Calculated properties

Compound  Case  Method  Remark  Result
SiO₂ (amorphous, surface OH: 4.1 nm⁻²)  band of the C-C stretch of CH2 bonded to C and Si (mixed with the C-C stretch of CH3 bonded to C; rock of CH3 bonded to C; one mode per cell) at the reacting site before the step O-H* + O-Si(nPr)Cl2* → (O)2Si(nPr)Cl* + HCl (earlier: Si(nPr)Cl3 binds at O-H and loses Cl as HCl), in-plane cell area of 1.5 nm²  PBEsol  one small patch, and a learned potential made the glass  average bond length for the stretching mode 1.531 Å
clean Si(001)-2×1  band of the O-H stretch of OH bonded to Si (one mode per cell) at the reacting site after the step H2O(g) → OH* + H* (at the two atoms of one dimer (bare Si and bare Ge)), 2.4 nm² cell  PBEsol  the product may have lower forms  average bond length for the stretching mode 0.973 Å
pristine Ir(111) slab  band of the Zn-C stretch of CH2 bonded to C and Zn (one mode per cell) at the reacting site before the step ZnEt* → Zn* + Et* (earlier: ZnEt2 dissociates at its bond to Et), in-plane cell area of 1.0 nm²  r²SCAN+rVV10  -  average bond length for the stretching mode 1.954 Å
pristine Mo(110) slab  band of the antisymmetric C-H stretch of CH3 bonded to three Mo (the higher in wavenumber of 2 such; one mode per cell) at the reacting site before the step Me* + H* → CH4 (earlier: CH4 dissociates at a bond to H), in-plane cell area of 1.1 nm²  rev-vdW-DF2  -  average bond length for the stretching mode 1.121 Å
hydroxylated (001) face of monoclinic-phase HfO₂ with bridge-bonded OH at an areal density of 7.6 nm⁻²  band of the antisymmetric Hf-O stretch of O bonded to three Hf (mixed with the skeletal bend at Hf bonded to Cl and four O; Hf-O stretch of O bonded to two Hf; the 2nd highest in wavenumber of 3 such; one mode per cell) at the reacting site after the step O-H* + (O)2HfCl2* → (O)3HfCl* + HCl (earlier: HfCl4 binds at O-H and loses Cl as HCl, then the grafted group loses Cl as HCl to another O-H; one surface proton had also moved), in-plane cell area of 1.1 nm²  PBEsol  the product may have lower forms  average bond length for the stretching mode 2.090 Å
amorphous InGaZnO4 with 6.9 OH per nm²  band of the W-F stretch of F bonded to W (mixed with the bend of OH bonded to Ga and W; the higher in wavenumber of 2 such; one mode per cell) at the reacting site after the step O-H* + WF6 → O-WF5* + HF, 1.2 nm² cell  r²SCAN+rVV10  one small patch, and a learned potential made the glass; the product may have lower forms  average bond length for the stretching mode 1.865 Å; longitudinal interatomic force constant (Cartesian IFC) of the bond 24.3 eV/Å²; weight of the assigned motion in the band 53 %